{"compound": "GdMn3V4O12", "space_group": "Im-3", "method": "Boltzmann equation in the hybrid HSE06", "remark": "without scattering by spins", "κL,max/κL,min at room temperature (HSE06, BTE)": 1.00, "lowest principal lattice thermal conductivity (LTC) at room temperature from an HSE06 phonon BTE calculation [W m-1 K-1]": 4.15, "average κL at room temperature (HSE06, BTE) [W m-1 K-1]": 4.15}
{"compound": "orthorhombic tungsten phosphide(011) surface", "method": "r²SCAN", "surface energy σ [J/m2]": 1.7}
{"compound": "Zr3HgO", "space_group": "Pm-3m", "method": "GGA-PBEsol", "mass density [g/cm³]": 9.39, "formation energy ΔEcp relative to the most competing phases [meV/atom]": 41, "Fermi-level density of states [per eV per atom]": 1.14}
{"compound": "NaInSe2(10-17) surface", "space_group": "R-3m", "method": "r²SCAN+rVV10", "surface energy σ [J/m2]": 0.5}
{"compound": "high-pressure clinoenstatite (MgSiO3)", "space_group": "C2/c", "method": "r²SCAN", "formation energy from the elements [eV/atom]": -3.1, "expt.": "MgSiO3 (enstatite, Pbca): formation enthalpy = -1550 kJ/mol (298 K)"}
{"compound": "MgMo2O4", "space_group": "Fd-3m", "method": "r²SCAN+U", "maximum atomic magnetic moment μ_max [Bohr magnetons]": 1.75, "saturation magnetization [T]": 0.00, "ferromagnetic stabilization energy relative to the lowest competing magnetic order [meV per magnetic atom]": -217}
{"compound": "CdSbAs", "space_group": "R3m", "method": "r²SCAN", "width of the photon-energy interval showing hyperbolic behaviour [eV]": 0.00, "chroma √(a*² + b*²)": 8, "CIELAB lightness": 86, "CIE a*": 1, "yellowness (b*)": 8, "minimum ħω_p over polarizations [eV]": 5.98}
{"compound": "CdBe2Te3", "space_group": "Cc", "system": "temperature: 300", "method": "GGA-PBEsol", "phonon contribution to the thermal conductivity along c at room temperature (Peierls–Boltzmann equation, GGA-PBEsol) [W m-1 K-1]": 8.00}
{"compound": "CaSnO3", "space_group": "Pnma", "system": "temperature: 300, grain: 20, mass of: Ca, mass: 87.6", "method": "Boltzmann equation in r²SCAN, with Ca's mass set to 87.6", "average lattice thermal conductivity at room temperature for a grain size of 20 nm (BTE, r2SCAN, atomic mass of one element modified) [W m-1 K-1]": 2.78}
{"compound": "hcp cadmium", "space_group": "P63/mmc", "method": "GGA-PBEsol", "logarithmically averaged phonon energy ħω_log [meV]": 6.3, "intrinsic London penetration depth [nm]": 30, "ξ0 (clean limit) [nm]": 8255, "twice the first moment of the Eliashberg function α²F(ω) [meV²]": 31}
{"compound": "Sc3GaO6", "space_group": "R-3", "method": "G0W0@r²SCAN, with spin-orbit coupling where it matters, at 300 K", "G0W0 hole density-of-states effective mass [m_e]": 13.11}
{"compound": "BaIrIn6(011) surface", "space_group": "Immm", "method": "r²SCAN", "surface energy σ [J/m2]": 0.6}
{"compound": "TiCu5", "space_group": "P-62m", "method": "r²SCAN", "net magnetic moment μ [μ_B/atom]": 0.0}
{"compound": "BaZn(BO3)F", "space_group": "P-6", "method": "AMSET (on r²SCAN's bands)", "μn (photodiode) [cm2/V·s]": 19.6, "photodiode hole mobility μh [cm2/V·s]": 1.5}
{"compound": "MgAlON", "space_group": "Pca21", "method": "HSE", "formation energy from the elements [eV/atom]": -2.1}
{"compound": "WSi", "space_group": "P213", "method": "r²SCAN", "modulus of elasticity in shear [GPa]": 141, "Young's modulus E [GPa]": 356}
{"compound": "Ho2Mg3Ni2", "space_group": "Cmmm", "method": "r²SCAN", "cell volume per atom [A^3/atom]": 21}
{"compound": "Sr3Sc2Ge3O12", "space_group": "Ia-3d", "method": "HSE", "calculated smallest direct gap [eV]": 5.24}
{"compound": "Ba2NpMoO6", "space_group": "I4/m", "method": "r²SCAN+U", "maximum atomic magnetic moment μ_max [Bohr magnetons]": 1.77, "saturation magnetization [T]": 0.00, "ferromagnetic stabilization energy relative to the lowest competing magnetic order [meV per magnetic atom]": -9}
{"compound": "Ga2Te3", "space_group": "Cc", "method": "GGA-PBEsol", "net magnetic moment μ [μ_B/atom]": 0.0}
{"compound": "Mn6SbO12", "space_group": "R-3", "method": "r²SCAN", "net magnetic moment μ [μ_B/atom]": 0.0}
{"compound": "Sr6La2Al5Ta3O24", "space_group": "R-3m", "method": "HSE", "formation energy from the elements [eV/atom]": -3.2}
{"compound": "Bi2TiO5", "space_group": "Cmc21", "method": "HSEsol", "optical dielectric constant": 4.82, "lowest optical phonon frequency at Γ [cm-1]": 59, "highest phonon frequency at Γ with the non-analytical term correction [cm-1]": 911}
{"compound": "BaGeS3", "space_group": "P21/c", "method": "r²SCAN", "formation energy from the elements [eV/atom]": -1.3}